Calculated properties

## stishovite (SiO2)
GGA-PBE results
cell parameter a: 4.249 Å
unit-cell parameter c: 2.704 Å
D_calc: 4.087 g cm⁻³
mean nearest-neighbour distance: 1.782 Å
closest atom–atom distance: 1.782 Å
measured: a = 4.179, c = 2.665 Å (stishovite, 298 K, X-ray diffraction), density 4.29 g/cm³ (stishovite, quenched, zero pressure)

## FeCoNi (C2/m)
PET-OMat-S (machine-learned potential) results
volume per atom: 11.1 Å³/atom

## YSc4N5 (C2/m), (100) slab, slab thickness = 9.3 Å
GGA-PBEsol results
mean nearest-neighbour distance: 2.088 Å
slab thickness d between the centres of the outermost atoms: 7.823 Å
closest atom–atom distance: 2.005 Å

## rutile-type ZrO2 (P42/mnm)
r²SCAN results
cell parameter a: 4.868 Å
unit-cell parameter c: 3.257 Å

## Hg3SSeTe (P3m1), (11-20) surface, 6.7 Å film
GGA-PBEsol results
conduction band minimum below the vacuum level: 4.47 eV

## Sc3AlN4 (C2/m), (010) surface, 6.2 Å film
GGA-PBEsol results
ionization energy: 3.53 eV

## Ag, (0001) film, about 7 Å thick, with In for the outermost Ag
GGA-PBE results
remark: doubtful
density of electronic states g(E) within roughly 0.2 eV on either side of the Fermi level: 0.291 states/eV per atom

## Cs2BrCl (Fm-3m)
GGA-PBEsol results
volume per atom: 35.9 Å³/atom

## GeCSi10 (Cm)
GGA-PBE results
formation energy: 0.10 eV/atom

## Ti3Ta2Ru5 (P2/m)
DFT-LDA results
density of electronic states g(E) within roughly 0.4 eV on either side of the Fermi level: 0.959 states/eV per atom

## TaTiO4 (Cmmm), (010) surface, 6.8 Å film
GGA-PBE results
net magnetic moment μ: 0.16 μ_B/atom

## Hf4Zr3Sn (Pmm2), neutral Zr vacancy defect (site 1 of 3), pure-element reservoirs, 32-atom supercell
MACE-MPA-0 (machine-learned potential) results
defect formation energy: 2.66 eV

## In2AsSb (P3m1), (11-20) slab, slab thickness = 4.5 Å
DFT-LDA results
conduction band minimum below the vacuum level: 3.86 eV

## HfTiO4 (Pmn21), (100) slab, slab thickness = 7.8 Å
GGA-PBEsol results
ionization energy: 7.43 eV

## InGa3Te2S2 (P3m1)
PBE+D3(BJ) results
cell parameter a: 3.924 Å
unit-cell parameter c: 16.14 Å

## alpha-WO3 (P4/ncc), (100) slab, slab thickness = 7.9 Å
DFT-LDA results
remark: doubtful: it includes the strain energy of another functional's geometry
surface energy γ: 1.20 J/m^2